Simulation summary

compound & functional & remark & enthalpy of reaction at 298 K [eV] \\
\hline
reaction MoO2F2(g) + 3/2 N2H4(g) → Mo(s) + 3/2 N2(g) + 2 H2O(g) + 2 HF(g) & ωB97M-V with measured sublimation enthalpies & this method missed its lab check & -2.32 \\